DFT results

According to r²SCAN+rVV10, antipolar orthorhombic (Pbca) Hf0.5Zr0.5O2 co-doped with 6.25 cat.% Ca and 12.5 cat.% Nb (unstressed, disorder represented by a single Hf13Zr13Nb4Ca2O64 quasirandom cell) has a volume per cation site of 33.26 Å3.

According to DD-PBE0 on r²SCAN geometries, interstitial Ru in amorphous La2Si2O7 (lowest-energy site per supercell, averaged over supercells) (remark: not checked against measurements; a learned potential made the glass) has a (+3/+4) thermodynamic transition level above the valence band edge of 2.24 eV, a (+2/+3) thermodynamic transition level above the valence band edge of 3.04 eV, a (+1/+2) thermodynamic transition level above the valence band edge of 4.12 eV, a (0/+1) thermodynamic transition level above the valence band edge of 4.52 eV and a (−1/0) thermodynamic transition level above the valence band edge of 5.24 eV.